Simulation summary

Within LDA, the zinc tin oxide ZnSnO2 [P4mm] is found to have an electron effective mass m* of 0.47 m_e.